DFT results

Compound & Space group & Case & Theory & Remark & Result \\
\hline
Ge-substituted Pbca Hf0.5Zr0.5O2 (antipolar orthorhombic), Ge/(all cations) = 6.25% & - & film constrained in plane to the (111) net of the polar phase, biaxially strained by +3%, own lowest-energy orientation, alloy modeled by one Hf15Zr15Ge2O64 SQS & HSE06 on r²SCAN+rVV10 geometries & not checked against measurements & calculated electronic band gap (counting any defect levels) 5.05 eV \\
amorphous In-Ga oxide (In:Ga = 1:1) & - & In atom (bonded to 5 O and 1 H; to 5 O without the defect; 1.99 Å from the defect) at an O vacancy holding one H (charge +1; as H on metal; the missing O was bonded to 3 In; nearest metals In at 2.0 Å, In at 2.2 Å, In at 2.5 Å, Ga at 3.4 Å and In at 3.4 Å) & HSE06 on r²SCAN geometries & such values missed their lab check, which had only other elements; a learned potential made the glass & nuclear quadrupole interaction constant C_Q(¹¹⁵In) -375 MHz \\
splitting of the silicon model compound Si(SiH3)3-SiH3 at the Si-Si bond by the OH⁻ anion in water & - & direct reaction in 1 M etchant without forming an adduct, 3 extra explicit solvent waters & r²SCAN-D4/SMD//B3LYP-D4 & this method missed its lab check; the change with temperature is unreliable & log10 k (Eyring, per bond, k in s⁻¹, 80 °C, 1 M etchant) 1.1 \\
the reaction BF* + H* → HF* + B* on Rh(211) & - & - & optB88-vdW//rev-vdW-DF2 & not checked against measurements & ΔEr (each adsorbed species calculated separately) 1.51 eV \\
splitting of SiCl$_{2}$SiCl$_{3}$* into SiCl$_{3}$* + SiCl$_{2}$* on the mixed cobalt/silicon-terminated CoSi$_{2}$(110) surface & - & - & rev-vdW-DF2 & - & Si–Si separation in the transition state of the bond undergoing scission 2.81 Å; imaginary frequency of the transition state (magnitude, rigid slab) 77 cm⁻¹; net adsorbate charge at the transition state from Bader analysis -0.28 e; zero-point energy correction to the forward activation energy -0.03 eV \\
nitrogen-doped ZrO2, monoclinic P21/c polymorph, 3.12% anion-site substitution, 1.56% of O sites vacant as compensation & - & constrained to polar-phase (111) (ε_biaxial = -2%), own most stable orientation, Zr32O61N2 per cell & r²SCAN+rVV10 & the monoclinic phase is strongly distorted & mass density ρ 5.854 g cm⁻³; effective phonon frequency of the polar modes 317 cm⁻¹ \\
cubic As1 Ga1 & F-43m & intrinsic SF on (111), in-plane biaxial strain of −2% (negative = compressive) & PBEsol on r²SCAN geometries & not checked against measurements & fault energy per unit area 35.4 mJ/m² \\
amorphous phase of In-Ga-Zn-O with 2:2:1 cation stoichiometry & - & O atom (bonded to 1 In, 1 Ga and 1 Zn at 1.85 to 2.15 Å), non-defective cell, melt-quench realization 4 & r2SCAN meta-GGA & such values missed their lab check; a learned potential made the glass & C_Q(¹⁷O) 4.11 MHz; η (EFG) 0.45 \\
Si(100) (2×1) reconstructed surface with every dimer atom capped by one H & - & reaction Si-H* + SiCl4 → Si-SiCl3* + HCl, 1.18 nm² supercell, gas pressure 10 Pa & transition-state theory on optB88-vdW//r²SCAN+rVV10 & r2SCAN+rVV10 missed its lab check on sticking probabilities; an upper limit; other bonds change too; with estimated vibrations & log10 of the net rate per site in s⁻¹ at 150 °C, ignoring competing reactions -17.3; log10 of the net rate per site in s⁻¹ at 250 °C, ignoring competing reactions -13.9; log10 of the net rate per site in s⁻¹ at 350 °C, ignoring competing reactions -11.6; log10 of the net rate per site in s⁻¹ at 450 °C, ignoring competing reactions -9.9 \\
gas-phase dissociative electron attachment e⁻ + Ir(acac)(CO) → Ir(acac)⁻ + CO & - & acac: acetylacetonato & PBE0-D3(BJ)//ωB97X-D3(BJ) & not checked against measurements; a ground state's spin is unsure & thermochemical threshold at 0 K 2.59 eV \\
antipolar Pbca-ZrO2 with 4.69% O-site vacancies that are not charge-compensated & - & no applied stress or strain, modeled with a Zr32O61 cell & DFT-LDA & not checked against measurements & ΔE relative to the polar Pca2_1 phase -17.8 meV per formula unit \\
the gas-phase dissociative ionization e⁻ + C2H5Cl → CH3CHCl⁺ + H + 2 e⁻ & - & parent molecule: chloroethane & r²SCAN-D4//ωB97X-D3(BJ) & - & thermochemical threshold at 0 K 11.77 eV \\
In-Zn-O in the amorphous phase (In:Zn at. ratio 1:5) & - & In atom (neighbours O at 2.08, 2.10, 2.14, 2.16 and 2.25 Å; nearest metal In at 3.16 Å; 2.79 Å from the defect) at interstitial H (charge +1; as a hydroxyl; nearest metals Zn at 2.4 Å, In at 2.8 Å, Zn at 2.8 Å, Zn at 2.8 Å and In at 2.9 Å) & r2SCAN meta-GGA & not checked against measurements; a learned potential made the glass; includes a lasting rearrangement of the glass; without the cell's charged background, about 0.2 eV higher per unit of positive charge; with the core hole its sign may differ & In 1s binding energy shift without final-state effects, relative to the In average in the defect-free film -0.07 eV; initial-state In 1s core-level shift (CLS) from the same atom's binding energy in the pristine structure -0.20 eV \\
hydrogenated amorphous carbon (a-C:H, 36 at.% H, C96H54 cell) & - & one CO molecule, most stable site in a single supercell, center 2.08 Å from the nearest unperturbed host atom, shortest guest–host distance d(C–H) = 2.25 Å, static & r²SCAN+rVV10 & the glass is a bond-switching model; for the intact gas, which may also react with the glass & highest harmonic frequency of the guest (host atoms fixed) 2070 cm⁻¹; 2nd highest harmonic vibrational wavenumber of the guest in the rigid glass 260 cm⁻¹; harmonic wavenumber ν̃ of the 3rd highest guest mode in a rigid glass matrix 220 cm⁻¹; 4th highest harmonic frequency from the guest-only partial Hessian 200 cm⁻¹; 5th highest harmonic frequency from the guest-only partial Hessian 160 cm⁻¹; 6th highest harmonic frequency from the guest-only partial Hessian 70 cm⁻¹ \\
alpha-Al2O3 & - & substitutional Hf impurity at the Al site (Hf_Al), RTA solution at 300 K, charge-neutral centers with 1 unpaired electron, N_def = 1×10^20 cm^-3 & r²SCAN + T-matrix and Boltzmann transport & this method missed its lab check; leaves out scattering by the defect's spin or reorientation; may not be converged in the phonon mesh & frequency up to which the spectral thermal conductivity integrates to 50% of κ_lat 5.6 THz; mean free path below which phonons carry 50% of the heat 28 nm \\
hexagonal Al5 W1 & P6322 & stoichiometric composition & RPBE + transition-state theory with r²SCAN vibrations & the same calculation in r2SCAN missed its lab check on diffusion in compounds; a lower path may exist & activation energy for net-transport (non-tracer) diffusion of W in the basal plane at 300 °C 4.48 eV; common logarithm of the basal-plane net-transport diffusivity (not the tracer value) of tungsten in cm²/s at 100 °C -59.6; common logarithm of the basal-plane net-transport diffusivity (not the tracer value) of tungsten in cm²/s at 300 °C -38.4; common logarithm of the basal-plane net-transport diffusivity (not the tracer value) of tungsten in cm²/s at 400 °C -32.6 \\